Q: What does CCSD(T)//ωB97X-D3(BJ) give for dissociative electron attachment to gas-phase GeCl2I yielding GeClI⁻ + Cl (remark: not checked against measurements)?
A: The 0 K thermochemical threshold energy is 0.36 eV.

Task: estimate the ωB97M-V//ωB97X-D3(BJ) result for the dissociation of an isolated NiOF molecule into NiO and F⁻ upon capture of a free electron (remark: not checked against measurements; the double hybrid and the other functionals disagree).
Answer: 0 K thermochemical threshold energy 1.17 eV

Task: estimate the ωB97M-V//ωB97X-D3(BJ) result for the gas-phase dissociative electron attachment e⁻ + TaF4(SMe) → TaF4 + SMe⁻ (remark: not checked against measurements).
Answer: 0 K thermochemical threshold energy 1.41 eV

Q: What does ωB97M-V//ωB97X-D3(BJ) give for the dissociation of an isolated BH2(NCO) molecule into BH(NCO) and H⁻ upon capture of a free electron (remark: not checked against measurements)?
A: The 0 K thermochemical threshold energy is 3.63 eV.

Task: estimate the CCSD(T)//ωB97X-D3(BJ) result for the gas-phase dissociative electron attachment e⁻ + TiCpH → TiCp + H⁻ (remark: not checked against measurements; a ground state's spin is unsure).
Answer: 0 K thermochemical threshold energy 2.48 eV

Q: What does ωB97M-V//ωB97X-D3(BJ) give for the gas-phase dissociative ionization e⁻ + SiMe2F2 → SiMeF2⁺ + CH3 + 2 e⁻ (remark: not checked against measurements)?
A: The 0 K thermochemical threshold energy is 11.78 eV.

Task: estimate the PBE0-D3(BJ)//ωB97X-D3(BJ) result for the HfCl3(C2H4)⁺ + Cl + 2e⁻ channel in electron ionization of gaseous HfCl4(C2H4) (remark: not checked against measurements).
Answer: 0 K thermochemical threshold energy 11.20 eV

Q: What does ωB97M-V//ωB97X-D3(BJ) give for dissociative electron attachment to gas-phase ZnO yielding O⁻ and Zn (remark: not checked against measurements; spin-contaminated; the neutral has a lower form)?
A: The 0 K thermochemical threshold energy is -0.36 eV.

Q: What does r2SCAN-D4//ωB97X-D3(BJ) give for the gas-phase DEA channel HfCl3(NiPr2) + e⁻ → HfCl3⁻ + NiPr2 (remark: not checked against measurements)?
A: The 0 K thermochemical threshold energy is 2.99 eV.

Task: estimate the PBE0-D3(BJ)//ωB97X-D3(BJ) result for the gas-phase ion-pair formation e⁻ + SiMe2(NH2) → SiMe(NH2)⁺ + CH3⁻ + e⁻ (remark: not checked against measurements).
Answer: 0 K thermochemical threshold energy 10.03 eV

Q: What does ωB97M-V//ωB97X-D3(BJ) give for F⁺ fragment ion production via e⁻ + SiF2(OH) → SiF(OH) + F⁺ + 2e⁻ in the gas phase (remark: not checked against measurements)?
A: The 0 K thermochemical threshold energy is 21.73 eV.

Task: estimate the CCSD(T)//ωB97X-D3(BJ) result for the gas-phase dissociative electron attachment e⁻ + Pd(allyl)(OH) → Pd(OH) + allyl⁻ (remark: not checked against measurements).
Answer: 0 K thermochemical threshold energy 2.58 eV

Task: estimate the ωB97M-V//ωB97X-D3(BJ) result for the gas-phase dissociative electron attachment e⁻ + TiCl3(NMe2) → TiCl3⁻ + NMe2 (remark: not checked against measurements).
Answer: 0 K thermochemical threshold energy 0.71 eV

Q: What does CCSD(T)//ωB97X-D3(BJ) give for the electron-induced dipolar dissociation of gaseous HOBr into Br⁻ and OH⁺ (remark: not checked against measurements)?
A: The 0 K thermochemical threshold energy is 11.73 eV.

Task: estimate the B2GP-PLYP-D3(BJ)//ωB97X-D3(BJ) result for the gas-phase ion-pair formation e⁻ + SiMe3I → SiMe2I⁺ + CH3⁻ + e⁻ (remark: not checked against measurements).
Answer: 0 K thermochemical threshold energy 10.41 eV

Q: What does B2GP-PLYP-D3(BJ)//ωB97X-D3(BJ) give for the gas-phase dissociative electron attachment e⁻ + SiMeF → SiF⁻ + CH3 (remark: not checked against measurements)?
A: The 0 K thermochemical threshold energy is 2.35 eV.